PBEsol predicts that tungsten incorporated on the rhenium sublattice in cesium perrhenate (Fddd, orthorhombic) (1 out of 4) has a net magnetic moment of the simulation cell (spin only) of 1 Bohr magnetons and a maximum local spin moment of 0.197 Bohr magnetons.
BLYP predicts that a neutral missing scandium atom (site 1 of 2) in Sc2AsPO8 (I-4m2, tetragonal) (36-atom simulation cell) has a net magnetic moment of the simulation cell (spin only) of 2.998 Bohr magnetons and a maximum local spin moment of 0.394 Bohr magnetons.
PBE gives titanium incorporated on the indium sublattice in InGa2AlO6 (R3, rhombohedral) (1 out of 4) a net magnetic moment of the simulation cell (spin only) of 0.924 Bohr magnetons and a maximum local spin moment of 0.635 Bohr magnetons.
HSE06 gives nitrogen incorporated on the oxygen sublattice (next to 1 Ta) in barium iron tantalate (P4/mmm, tetragonal) (16.7% N doping) a net magnetic moment of the simulation cell (spin only) of 4 Bohr magnetons and a maximum local spin moment of 3.545 Bohr magnetons.